Within r2SCAN+rVV10, MoF6 adsorbed on fluorinated rutile TiO2(110), with 5.2 terminal F and 5.2 bridging F per nm² (coverage 0.87 per nm², intact) (remark: the surface is metastable, as it has a lower form) is found to have a Bader charge on the adsorbate (net, positive for electron loss) of 0.00 e and an adsorption-induced vacuum level shift of -0.09 eV.
the decomposition of surface-bound Ru(C<sub>2</sub>H<sub>5</sub>) to surface-bound Ru(C<sub>2</sub>H<sub>4</sub>) and hydrogen adatom on Ru(0001) was studied in rev-vdW-DF2 (remark: this method puts whole depositions too far uphill), where its reaction energy for separately adsorbed reactants and products equals -0.35 eV.
the Mg–Hf pair replacing two host Al atoms at the 180° domain wall lying in the (11-20) plane of wurtzite (P6_3mc) AlN (migration of an armchair inversion boundary held planar, one defect pair per 107 Å² of wall, overall charge 0, nonpolar parent-cell positions (0.333, 0.667, 0) and (-0.333, 0.333, -0.5)) was studied in HSE06 on r2SCAN+rVV10 geometries (remark: not checked against measurements), where its overall DW propagation barrier across the defect site (easier direction) equals 2.063 eV, its ΔE<sub>barrier</sub> for the DW to pass the defect, overall, harder direction equals 2.118 eV and its DW migration barrier, defect-free, same wall area equals 2.017 eV.
An In atom (neighbours O at 2.09, 2.10, 2.18, 2.18 and 2.21 Å; nearest metal Zn at 3.26 Å; 4.86 Å from the defect) at an O vacancy (charge +1; the missing O was bonded to 2 In and 1 Ga; nearest metals In at 2.1 Å, In at 2.2 Å, Ga at 3.0 Å, In at 3.2 Å and Ga at 3.5 Å) in glassy InGaZnO<sub>4</sub> was studied in LAK on r2SCAN geometries (remark: a learned potential made the glass; it may ionize in a larger cell; this form is never the stable one in HSE06), where its s-orbital spin population in the atom's PAW sphere equals 0.007 electrons, its atomic p spin population (PAW sphere) equals 0.004 electrons and its net spin of d character in the atom's projector augmented-wave sphere equals 0.001 electrons.
the sodium–technetium neutral-atom pair in isolation (lowest state found, φ defined by V(r) = (Z_1Z_2e²/4πε_0r)φ(r)) was studied in scalar-relativistic r2SCAN (remark: not checked against measurements; r2SCAN's free Tc atom has a configuration that isn't the lowest in CCSD(T)), where its screening function at an interatomic distance of 2.4 Å equals -0.000162.
gas-phase negative ion formation via e⁻ + VOF<sub>3</sub> → VOF<sub>2</sub> + F⁻ was studied in B2GP-PLYP-D3(BJ)//ωB97X-D3(BJ) (remark: not checked against measurements), where its thermochemical onset at 0 K equals 1.89 eV.
Within harmonic transition-state theory on RPBE//rev-vdW-DF2, the reaction SiHI* → SiH* + I* on Si-terminated CoSi2(111) is found to have a log10 k<sub>fwd</sub> (s⁻¹) at 200 °C of 7.1, a log10 k<sub>fwd</sub> (s⁻¹) at 300 °C of 8.1, a log10 k<sub>fwd</sub> (s⁻¹) at 400 °C of 8.8 and a log₁₀(k_−1/s⁻¹), reverse step, per site with θ = 1 for each reacting adsorbate, T = 300 °C of 5.2.
A surface W atom (bonded to 10 W, and to C of the adsorbate; level with the adsorbate-free surface's top heavy atom) beside intact adsorbed CO2 on uncovered (110) face of tungsten (adsorption density 0.88 nm⁻²) was studied in r2SCAN ΔSCF on r2SCAN+rVV10 geometries (remark: its lab check passed, but had no case like this; at best metastable, as a reacted form is lower), where its W 4f7/2 core-electron binding energy (CEBE) from E<sub>F</sub> on a scale anchored to one measured line equals 31.04 eV, its E<sub>B</sub>(W 4f7/2) − E<sub>B</sub>(substrate W 4f7/2) equals -0.35 eV, its W 4f7/2 BE shift from the substrate line (initial-state part only) equals -0.23 eV and its screening component of the substrate-referenced tungsten 4f7/2 binding-energy shift equals -0.12 eV.
Within RPBE//r2SCAN+rVV10, the reaction F(g) → F(surface) on F-adsorbed Ir(111) (θ = 3.9 F/nm², initially adsorbate-free surface) (0.76 nm² supercell) (remark: r2SCAN+rVV10 missed its lab check) is found to have a ΔE<sub>r</sub> averaged over coverage from 0 to this value of -3.12 eV.
Within DFT (r2SCAN), a Ga atom (neighbours O at 1.84, 1.87, 1.88 and 1.88 Å; nearest metal Ga at 3.23 Å; 4.31 Å from the defect) at an O vacancy holding one H (charge 0; as H on metal; the missing O was bonded to 2 In and 2 Ga; nearest metals In at 1.7 Å, Zn at 1.8 Å, Ga at 2.2 Å, Ga at 3.2 Å and Ga at 3.6 Å) in a-InGaZnO (In:Ga:Zn = 2:3:1) (remark: not checked against measurements; a learned potential made the glass; it may ionize in a larger cell; this method's Ga and In couplings were 30 to 70% too small in two measured radicals; the isotropic part lacks core polarization; this form is never the stable one in HSE06) is found to have a ⁶⁹Ga isotropic HFC constant of 115 MHz, a smallest-magnitude principal value of the ⁶⁹Ga hyperfine tensor of 112 MHz, a ⁶⁹Ga hyperfine coupling A<sub>yy</sub> (intermediate-magnitude principal value) of 112 MHz and a largest-magnitude principal component of the gallium-69 hyperfine interaction of 121 MHz.
the gas-phase dissociative electron attachment e⁻ + Si2H3 → SiH2 + SiH⁻ (parent molecule: disilenyl radical) was studied in PBE0-D3(BJ)//ωB97X-D3(BJ) (remark: not checked against measurements), where its thermochemical onset at 0 K equals 1.33 eV.
a free-standing (-101) film of 7 cation layers cut from monoclinic (P21/c) HfO2 (bare) was studied in r2SCAN+rVV10 (remark: not checked against measurements), where its interlayer spacing between cation layers 1 and 2 (numbered from the surface, averaged over both faces) equals 1.784 Å, its interlayer spacing between cation layers 2 and 3 (numbered from the surface, averaged over both faces) equals 1.945 Å and its interlayer spacing between cation layers 3 and 4 (numbered from the surface, averaged over both faces) equals 1.973 Å.